Relaxed structures from a DFT study of MoOF4 adsorbed on Mo(110) precovered with 23.2 B per nm²

They can include metastable forms and reference structures, such as a clean host or a free molecule. Learned potentials proposed many of the starting structures, and made any amorphous part.

A slab (B26F4Mo65O, net moment 0.7 μB), relaxed in rev-vdW-DF2 with the first 32 atoms held:
96
Lattice="10.9074 0 0 -3.6358 10.2836 0 0 0 27.5" pbc="T T F"
Mo 0 0 6
Mo 2.727 0 6
Mo 5.454 0 6
Mo 8.181 0 6
Mo -0.909 2.571 6
Mo 1.818 2.571 6
Mo 4.545 2.571 6
Mo 7.272 2.571 6
Mo -1.818 5.142 6
Mo 0.909 5.142 6
Mo 3.636 5.142 6
Mo 6.363 5.142 6
Mo -2.727 7.713 6
Mo 0 7.713 6
Mo 2.727 7.713 6
Mo 5.454 7.713 6
Mo 0.909 1.285 8.226
Mo 3.636 1.285 8.226
Mo 6.363 1.285 8.226
Mo 9.089 1.285 8.226
Mo 0 3.856 8.226
Mo 2.727 3.856 8.226
Mo 5.454 3.856 8.226
Mo 8.181 3.856 8.226
Mo -0.909 6.427 8.226
Mo 1.818 6.427 8.226
Mo 4.545 6.427 8.226
Mo 7.272 6.427 8.226
Mo -1.818 8.998 8.226
Mo 0.909 8.998 8.226
Mo 3.636 8.998 8.226
Mo 6.363 8.998 8.226
Mo 4.557 2.591 10.318
Mo 6.348 5.124 10.319
Mo -2.71 7.731 10.317
Mo -0.921 10.261 10.316
Mo 10.886 0.016 10.527
Mo 1.749 2.595 10.467
Mo 7.285 2.562 10.526
Mo -1.766 5.095 10.469
Mo 3.583 5.179 10.478
Mo 0.063 7.668 10.488
Mo 5.408 7.769 10.467
Mo 1.879 10.251 10.468
Mo 8.185 0.016 10.593
Mo 9.985 2.562 10.593
Mo 0.897 5.126 10.552
Mo 2.738 7.729 10.551
Mo 3.633 1.273 12.279
Mo 7.283 6.434 12.28
Mo 5.298 3.967 12.511
Mo -1.692 8.909 12.495
Mo 1.005 1.182 12.828
Mo 6.254 1.388 12.812
Mo 2.761 3.685 12.784
Mo 8.047 3.925 12.814
Mo -1.033 6.444 12.809
Mo 1.895 6.378 12.837
Mo 4.715 6.452 12.784
Mo 6.491 8.941 12.83
Mo 0.852 9.11 12.809
Mo -0.031 3.833 12.881
Mo 3.65 9.038 12.879
Mo 9.083 1.292 12.958
B 2.702 0.11 14.073
B 4.555 2.451 14.059
B 6.479 5.174 14.059
B 8.068 7.699 14.072
B 6.295 3.26 14.328
B 0.496 7.363 14.282
B -2.666 9.598 14.337
B 4.376 0.702 14.403
B 2.89 1.854 14.396
B 1.546 4.637 14.434
B 3.275 5.392 14.444
B 8.068 5.924 14.404
B 6.486 6.941 14.398
B 3.416 7.286 14.434
B 10.507 0.284 14.534
B 7.659 2.297 14.529
B 1.406 2.845 14.514
B -1.437 4.859 14.521
B 0.219 5.668 14.539
B 5.058 8.009 14.518
B 2.001 8.19 14.538
B 2.211 10.02 14.52
B 7.466 0.482 14.571
B -0.21 2.098 14.576
B 9.307 3.085 14.572
B 5.224 9.784 14.576
F 3.895 4.992 15.681
F 2.249 6.113 17.424
O 2.825 3.193 17.574
Mo 3.431 4.726 17.814
F 5.29 4.84 17.868
F 3.26 4.945 19.644
